Simulation summary

a-InGaZnO (In:Ga:Zn = 2:1:2), In atom (bonded to 5 O at 2.06 to 2.19 Å), quenched sample no. 3, free of defects; r2SCAN with semicore states (remark: such values missed their lab check, which had only other elements; a learned potential made the glass); ¹¹⁵In quadrupole coupling C_Q (eQV_zz/h): 290 MHz
amorphous In-Ga-Zn oxide (In:Ga:Zn = 5:1:6), In atom (bonded to 5 O; 3.23 Å from the defect) at an O vacancy holding two H (charge +2; as one H on metal and a hydroxyl; the missing O was bonded to 1 In, 1 Ga and 1 Zn; nearest metals Zn at 1.7 Å, Ga at 2.0 Å, In at 2.8 Å, Zn at 3.3 Å and Zn at 3.3 Å); HSE06 on r2SCAN geometries (remark: such values missed their lab check, which had only other elements; a learned potential made the glass); ¹¹⁵In quadrupole coupling C_Q (eQV_zz/h): 198 MHz
a-InGaZnO (In:Ga:Zn = 1:3:2), In atom (bonded to 6 O at 2.09 to 2.41 Å), quenched sample no. 3, free of defects; r2SCAN (remark: such values missed their lab check, which had only other elements; a learned potential made the glass; the sign means little, as η is near 1); ¹¹⁵In quadrupole coupling C_Q (eQV_zz/h): -84 MHz; EFG asymmetry parameter η: 0.99
a-InGaZnO (In:Ga:Zn = 3:2:1), In atom (bonded to 5 O; 3.81 Å from the defect) at interstitial H (charge +1; as a hydroxyl; nearest metals Zn at 2.4 Å, Ga at 2.5 Å, In at 2.6 Å, In at 2.9 Å and Ga at 3.0 Å); r2SCAN (remark: such values missed their lab check, which had only other elements; a learned potential made the glass); ¹¹⁵In quadrupole coupling C_Q (eQV_zz/h): -177 MHz; EFG asymmetry parameter η: 0.63